Calculated properties

the reaction SiHCl3* → SiCl3* + H* on Ru/Si-terminated CsCl-type RuSi(110) precovered with 3.1 PF3 per nm², 0.97 nm² cell by rev-vdW-DF2 → length of the breaking Si-H bond in the transition state 1.59 Å, magnitude of the imaginary vibrational wavenumber at the saddle point, slab kept rigid 76 cm⁻¹, net Bader charge on the adsorbate in the activated complex 0.03 e, E_ZPE(TS) − E_ZPE(IS) -0.04 eV